Computed values

crystal & system & functional & remark & result \\
\hline
amorphous ternary oxide containing indium and gallium in a mole ratio of 2 to 1 & O atom (bonded to 1 In and 3 Ga; to 3 Ga without the defect; 2.79 Å from the defect) at an O vacancy holding one H (charge -1; as H on metal; the missing O was bonded to 2 In and 2 Ga; nearest metals In at 1.9 Å, Ga at 1.9 Å, Ga at 2.1 Å, In at 2.6 Å and Ga at 3.5 Å) & LAK on r2SCAN geometries & such values missed their lab check; a learned potential made the glass; metals trap two of the electrons, and in HSE06 such forms are almost never as stable as charge +1 & ¹⁷O quadrupolar coupling constant C_Q 2.46 MHz \\
amorphous ternary oxide containing indium and gallium in a mole ratio of 1 to 2 & O atom (bonded to 3 Ga; 3.90 Å from the defect) at interstitial H (charge -1; as a hydroxyl; nearest metals Ga at 2.4 Å, In at 2.7 Å, Ga at 2.8 Å, Ga at 3.1 Å and Ga at 3.2 Å) & LAK on r2SCAN geometries & such values missed their lab check; a learned potential made the glass; metals trap two of the electrons, and in HSE06 such forms are almost never as stable as charge +1; includes a lasting rearrangement of the glass & ¹⁷O quadrupolar coupling constant C_Q 3.43 MHz \\
amorphous In-Ga-Zn-O (In:Ga:Zn = 2:3:1) & O atom (bonded to 2 In and 1 Ga; 2.69 Å from the defect) at an O vacancy holding one H (charge +1; as H on metal; the missing O was bonded to 2 In and 2 Ga; nearest metals Ga at 1.9 Å, Ga at 2.4 Å, In at 2.4 Å, In at 2.8 Å and In at 3.4 Å) & r2SCAN meta-GGA & such values missed their lab check; a learned potential made the glass & ¹⁷O quadrupolar coupling constant C_Q 5.71 MHz; EFG asymmetry parameter η 0.27 \\
amorphous ternary oxide containing indium and gallium in a mole ratio of 1 to 5 & O atom (bonded to 1 In and 2 Ga; 3.96 Å from the defect) at an O vacancy with one H 4.1 Å away (charge +1; as H on metal; the missing O was bonded to 3 Ga; the metals nearest to the vacant site are Ga at 2.2 Å, Ga at 2.6 Å, Ga at 2.9 Å, Ga at 3.1 Å and Ga at 3.1 Å) & LAK on r2SCAN geometries & such values missed their lab check; a learned potential made the glass & ¹⁷O quadrupolar coupling constant C_Q 5.15 MHz \\